Calculated properties

r2SCAN meta-GGA run on rhombohedral Ca3MgHf3ZrO12 (R3, #146) finished: magnetic moment per atom = 0.00 μB/atom
r2SCAN meta-GGA run on monoclinic HfO2 (P2_1/c, #14) finished: magnetic moment per atom = 0.00 μB/atom